Compound, Space group, Functional, Formation energy [eV per atom]
strontium pyroborate (Sr2B2O5), "P-1, triclinic", r²SCAN, -3.02
K2AgIn3Se6, C2/c, r²SCAN+rVV10, -0.91